Computed values

Task: estimate the r²SCAN result for orthorhombic yttrium tin germanide Y₅Sn₂Ge₂ (Cmce, #64).
Answer: elastic constant (C66) 11.5 GPa

Q: What does r2SCAN+rVV10 give for P63/mmc TiSe(10-10) on P43212 SiO2(001) (remark: this method failed a lab check: work of separation)?
A: The work of separation is 1.23 J/m².

Q: What does r2SCAN with HSE06 band edges give for aluminum incorporated on the titanium sublattice (Al_Ti) in orthorhombic calcium titanium oxide CaTi₂O₅ (Pbam, #55) (site 4e at 0 0 0.24, in the growth that favours it most) (remark: further charges may be stable)?
A: The formation energy with Fermi level at valence band top (charge 0) is 1.63 eV and the formation energy with Fermi level at valence band top (charge -1) is 2.76 eV.

Task: estimate the r2SCAN+rVV10 result for I4₁md NbAs (001)/P4/nmm BaHCl (001).
Answer: shortest distance across 3.29 Å and interface dipole -0.04 eV

Task: estimate the r²SCAN result for tetragonal ordered BeTe₀.₆Se₀.₄ (I4̄m2, #119) (remark: signs depend on the cell's orientation).
Answer: Pockels coefficient (r51) -0.32 pm/V and Pockels coefficient (r13) -0.24 pm/V

Task: estimate the r2SCAN with spin–orbit coupling result for orthorhombic Ni₂IrPt₃ intermetallic (Cmmm, #65).
Answer: orbital moments (spins along b, Ir) 0.007 μB

Task: estimate the r²SCAN result for orthorhombic calcium silver vanadium oxide CaAgVO₄ (Pnma, #62) (at 300 K).
Answer: four phonon percent of heat carrying phonons scattering 13 and tunnelling percent of conductivity 26

Q: What does r2SCAN with spin–orbit coupling give for hexagonal Ti₃Fe₂Al₃ intermetallic (P6̄2m, #189)?
A: The magnetic anisotropy constant is -0.47 MJ/m³ and the magnetic anisotropy energy is -0.18 meV per magnetic atom.